Simulation summary

r²SCAN+rVV10 predicts that a surface Hf atom (bonded to 6 O, and to O of the adsorbate; 1.7 Å below the adsorbate-free surface's top heavy atom) beside the adsorbed product of the step O-HfCl3* + H2O → O-HfCl2(OH)* + HCl (earlier: HfCl4 binds at O-H and loses Cl as HCl) on hydroxylated monoclinic HfO2(-111), with 2.3 terminal OH and 2.3 bridging OH per nm² (coverage 0.76 per nm²) (remark: the product may have lower forms) has a distance from Hf to its nearest bonded O neighbour of 2.02 angstrom, a maximum bond distance r_max(Hf–O) of 2.30 angstrom and a r(Hf_surf–O_ads) of 2.18 angstrom.